Computed values

[DFT-r2SCAN] monoclinic Pd3PtNi6 (Cm, #8), Cm atomic arrangement with 41% mixed pairs: density of states within about 0.4 eV of the Fermi energy = 0.876 states/eV per atom, near-E_F spin polarization = -64.62 %, highest spin magnetic moment among all atomic sites = 1.010 μB, configurational energy relative to the ordered Pm structure containing 54% unlike pairs = -15.80 meV per atom
[DFT-r2SCAN] tetragonal bilayer strontium ruthenate: density of states within about 0.4 eV of the Fermi energy = 0.260 states/eV per atom, near-E_F spin polarization = -80.85 %